DFT results

DFT-HSE06 gives Hf2N2O in Cc a theoretical smallest direct gap of 3.556 eV. CHGNet 0.3.0 (machine-learned potential) predicts that fluorite-type CoSi2 in Fm-3m (+2.4% biaxial strain in the (001) plane) has an energy relative to the unstrained cell of 5.971 meV/atom and a mean in-plane stress, positive in tension of 3.693 GPa.